- orthorhombic Ni3Ge2 (Pmma), (001) slab, NiGe termination above 2 Ni: DFT-r2SCAN work function 4.8 eV
- tetragonal Mg8Ga (I4/mmm), (110) slab, Mg2Ga termination above 3 Mg: DFT-r2SCAN work function 3.6 eV
- tetragonal Nb4NiSi (P4/mcc), (100) slab, Nb termination above Nb and Si: DFT-r2SCAN work function 3.8 eV
- hexagonal La5Pb3 (P63/mcm), (0001) slab, half a plane of La termination above La3Pb3: DFT-r2SCAN work function 2.7 eV
- monoclinic SrZn2Sn2 (P21/m), (001) slab, Sr termination above Sn: DFT-r2SCAN work function 2.3 eV
- LuCuIn (P-62m), (0001) surface, ending in Cu2In3 over Lu3Cu: DFT-r2SCAN work function 4.3 eV
- hexagonal CrNb4S8 (P63/mmc), (0001) slab, half a plane of Cr termination above 4 S: DFT-r2SCAN work function 4.5 eV
- monoclinic Bi3Se2S2 (C2/m), (20-1) slab, BiSe termination above S: r2SCAN+rVV10 work function 3.9 eV
- cubic Ta3Cr3C (Fd-3m), (110) slab, Ta2Cr3C termination above Cr: DFT-r2SCAN work function 4.3 eV
- Ba3Ag4Bi4 (Immm), (001) surface, ending in Ba over 2 Ag: r2SCAN+rVV10 work function 2.0 eV
- cubic Co7Ga (Fm-3m), (110) slab, Co3Ga termination above 4 Co: DFT-r2SCAN work function 4.5 eV
- cubic ScRh2Al (Fm-3m), (111) slab, Sc termination above Rh: DFT-r2SCAN work function 2.7 eV
- orthorhombic Ba2SrAs4 (Fdd2), (101) slab, 2 As termination above Sr: r2SCAN+rVV10 work function 3.7 eV
- orthorhombic LaSn (Cmcm), (010) slab, La termination above Sn: DFT-r2SCAN work function 2.4 eV
- orthorhombic Ti3InN (Cmmm), (110) slab, Ti termination above InN: DFT-r2SCAN work function 4.0 eV
- 1H-CaAlSi (P-6m2), (10-10) slab, Al termination above Si: DFT-r2SCAN work function 4.5 eV
- orthorhombic Sc3P2 (Pnma), (100) slab, Sc termination above P and Sc: DFT-r2SCAN work function 3.5 eV
- rhombohedral Zr4O (R-3), (0001) slab, half a plane of O termination above 3 Zr, O, 3 Zr and O: DFT-r2SCAN work function 4.2 eV
- orthorhombic Ba4Y2Cu5FeO14 (Cmmm), (130) slab, half a plane of O termination above half a plane of O, O and O: DFT-r2SCAN work function 5.3 eV
- hexagonal LaPt2In (P63/mmc), (10-13) slab, LaPt2 termination above In: DFT-r2SCAN work function 3.4 eV
- triclinic Ag3FeF8 (P1), (100) slab, 4 F termination above Ag2Fe: DFT-r2SCAN work function 8.3 eV
- tetragonal Ba3Bi2O7 (I4/mmm), (103) slab, half a plane of O termination above BiO, O and Ba: DFT-r2SCAN work function 4.5 eV
- tetragonal ScV2Ga4 (I4/mmm), (110) slab, ScGa2 termination above Ga: DFT-r2SCAN work function 4.1 eV
- cubic HfZr3O (Pm-3m), (110) slab, half a plane of Zr termination above HfZrO: DFT-r2SCAN work function 3.5 eV
- WC-type ZrTe, (11-20) slab, ZrTe termination above ZrTe: DFT-r2SCAN work function 3.6 eV
- hexagonal Ca6Sn2Ge (P-62m), (10-10) slab, Ca termination above Sn: DFT-r2SCAN work function 2.7 eV
- hexagonal SmZnTl (P63/mmc), (11-24) slab, SmZnTl termination above SmZnTl: DFT-r2SCAN work function 3.6 eV
- tetragonal Y5ScMg4 (P4/mmm), (101) slab, 0.5 Mg (out of YMg) termination above YMg0.5 (out of YMg), YMg and YSc: DFT-r2SCAN work function 3.2 eV
- Sc4HfAg3 (P4/mmm), (101) surface, ending in Sc over Ag: DFT-r2SCAN work function 3.5 eV
- Nb2RhAl3 (P63/mmc), (10-11) surface, ending in Rh over 2 Al: DFT-r2SCAN work function 4.3 eV
- orthorhombic Pd7Se4 (P21212), (010) slab, Pd termination above PdSe2: DFT-r2SCAN work function 5.2 eV
- tetragonal Zr4NbC4 (I4/m), (001) slab, Zr4NbC4 termination above Zr4NbC4: DFT-r2SCAN work function 3.5 eV